First-principles data

Q: What does PBE linear response, Monte Carlo give for AlCo3 [Fm-3m] (transition: Curie)?
A: The T_C (linear response) is 959 K.